First-principles data

Zr2IrAuSn2 [R3m]; MACE-MPA-0 (machine-learned potential) (remark: without LO-TO splitting); highest zone-center phonon 179 cm⁻¹
HfMoN2 [P-6m2]; PET-MAD-S 1.6 (machine-learned potential) (remark: without LO-TO splitting); highest zone-center phonon 569 cm⁻¹
TlInP2 [R3m]; PBE (remark: without LO-TO splitting); highest zone-center phonon 298 cm⁻¹
ordered Ga0.6Al0.4P0.8As0.2 [Cm]; PBEsol (remark: without LO-TO splitting); highest zone-center phonon 435 cm⁻¹